Na4Y3NpS8 in R-3m, No. 166 / r2SCAN / formation energy from the elements -2.09 eV/atom
Sr(PF6)Cl in R3m, No. 160 / r2SCAN / formation energy from the elements -3.07 eV/atom
(NH4)4Rh(NO3)Cl6 in R32, No. 155 / r²SCAN+rVV10 / formation energy from the elements -0.70 eV/atom
BaAu3Si in R3m, No. 160 / r2SCAN / formation energy from the elements -0.61 eV/atom
C15H14CoN2O4 in P-1 / r²SCAN+rVV10 / formation energy from the elements -0.27 eV/atom
ScFe6P4 in P-6m2, No. 187 / r2SCAN / formation energy from the elements -0.55 eV/atom
Sc2Ru5InSi2 in P4/mbm, No. 127 / r2SCAN / formation energy from the elements -0.63 eV/atom
NaMnRhSe3 in Cmcm / r2SCAN / formation energy from the elements -0.79 eV/atom
Gd2VO4(PO4) in I-4m2 / r2SCAN / formation energy from the elements -3.24 eV/atom
C22H14N2 in P-1, No. 2 / r²SCAN+rVV10 / formation energy from the elements 0.21 eV/atom
Mg2Ga2Al in P4/mbm / r2SCAN / formation energy from the elements -0.10 eV/atom
Mg3MnSe4 in P-43m, No. 215 / r²SCAN+rVV10 / formation energy from the elements -1.30 eV/atom
Rb4MgCdSn2 in C2/m, No. 12 / r2SCAN / formation energy from the elements -0.26 eV/atom
tetraphosphorus heptoxide in P2_1/c, No. 14 / r²SCAN+rVV10 / formation energy from the elements -1.81 eV/atom
Y5ScS6 in C2/m / r2SCAN / formation energy from the elements -2.23 eV/atom
Sc4Hf3ZrN8 in R-3m, No. 166 / r2SCAN / formation energy from the elements -2.11 eV/atom
HfNiIr in Cmcm, No. 63 / r2SCAN / formation energy from the elements -0.70 eV/atom
BaCa2F6 in C2/m / r2SCAN / formation energy from the elements -4.13 eV/atom
LaCu2Ge2 in P4/nmm, No. 129 / r2SCAN / formation energy from the elements -0.57 eV/atom
C18H12MnN2O4 in P-1, No. 2 / r²SCAN+rVV10 / formation energy from the elements -0.25 eV/atom
CsPuVI6 in P312, No. 149 / r²SCAN+U / formation energy from the elements -1.30 eV/atom
K2AuAsI6 in R3 / r²SCAN+rVV10 / formation energy from the elements -0.71 eV/atom
K5OBrCl2 in Immm / r²SCAN+rVV10 / formation energy from the elements -1.84 eV/atom
Rh2AgSi in P4/mmm, No. 123 / r2SCAN / formation energy from the elements -0.48 eV/atom
barium titanate in P2_1/m, No. 11 / r2SCAN / formation energy from the elements -3.33 eV/atom; vs measured: BaTiO3 (P4mm): formation enthalpy -1659.8 kJ/mol, or -3.4405 eV/atom (298 K)
TiPt3 in Pmmn, No. 59 / r2SCAN / formation energy from the elements -0.88 eV/atom
Sr5La6Ta4O24 in C2/c, No. 15 / r2SCAN / formation energy from the elements -3.47 eV/atom
Dion–Jacobson layered perovskite rubidium calcium niobate / r2SCAN / formation energy from the elements -3.01 eV/atom
CaCr2Al10 in P4/nmm / r2SCAN / formation energy from the elements -0.19 eV/atom
KDy(SO4)2·H2O in P2_1/c, No. 14 / r2SCAN / formation energy from the elements -2.04 eV/atom
La2FeGe3 in Fmmm / r2SCAN / formation energy from the elements -0.70 eV/atom
GdIrBN in P4/nmm, No. 129 / r2SCAN / formation energy from the elements -1.25 eV/atom